Simulation summary

| crystal | case | theory | shortest Mo–Si bond length between adsorbate and surface [Å] | nearest-neighbour distance from adsorbate Mo to surface Mo [Å] | shortest Br–Si bond length between adsorbate and surface [Å] | largest Mo-Br bond length inside the adsorbate [Å] |
|---|---|---|---|---|---|---|
| MoBr4 adsorbed on Mo(110) precovered with 10.7 Si per nm² | 1.12 nm² cell | rev-vdW-DF2 | 2.50 | 3.43 | 2.42 | 2.89 |